First-principles data

| Compound | System | Theory | Remark | Greatest force pulling the departing fragment back [eV/Å] | Vertical rise of the escaping fragment at the force maximum [Å] |
|---|---|---|---|---|---|
| rearranged form of amorphous HfO2 with F, then modified (added HF: 1.7 per nm²) | recoil ejection of HfF5 from the surface, collective outward surface-normal recoil of 10.25 eV on HfF5 with its co-shared ligands, 1 Hf-O and 4 F-Hf substrate bonds, Hf 1.84 Å below the highest atom, 1.19 nm² cell, 0 K, one trajectory, ejecta = kicked atoms and ligands that came along, less those that separated | r2SCAN molecular dynamics | may be off, as the trajectory didn't conserve energy well; a learned potential made the glass | 6.11 | 0.60 |